Hf5O2N5 (No. 12), (20-3) slab by r²SCAN → vacuum work function 4.1 eV